First-principles data

Formula & System & Method & Remark & Result \\
\hline
amorphous phase of HfO$_{2}$ & reaction Hf-O + NH3 → Hf-NH2 + H-O of one molecule with one Hf-O bond, at one 2.2 Å bond picked as typical, with the attacked Hf bonded to 6 O, and the leaving O to 4 Hf at angles of 99°, 102° and 105° to the bond, at the transition state & r²SCAN+rVV10 & a learned potential made the glass; other bonds change too; the attacked bond doesn't fully break & Bader effective charge of the Hf being attacked 2.63 e; AIM charge on the departing oxygen atom -1.35 e; Bader charge on the N atom of the molecule -1.43 e; AIM charge on the hydrogen atom being transferred 0.58 e \\
amorphous phase of HfSiO$_{4}$ & reaction Hf-O + HCl → Hf-Cl + H-O of one molecule with one Hf-O bond, at one 2 Å bond picked for a low transition state, with the attacked Hf bonded to 6 O, and the leaving O to 1 Si and 1 Hf at an angle of 164° to the bond, before the molecule comes & r²SCAN+rVV10 & a learned potential made the glass & Bader effective charge of the Hf being attacked 2.65 e; AIM charge on the departing oxygen atom -1.49 e \\